First-principles data

Crystal	Symmetry	Theory	Result
MgSiO2(CO3)	P1	r²SCAN+rVV10	density 2.74 g/cm³
LaNiInRuO6	P-1	r²SCAN+U	energy above competing phases 34 meV/atom
Bi2NiS5	P-1	r²SCAN+rVV10	magnetic moment 0.00 μB per atom
CaMgMnN2	P3m1	r²SCAN	gain of a spin spiral over the lowest collinear order 20.2 meV per magnetic atom; twist of the spin spiral 747 ° per nm; period of the spin spiral 5 Å; angle from collinear of the spiral's nearest spins that turn 60 °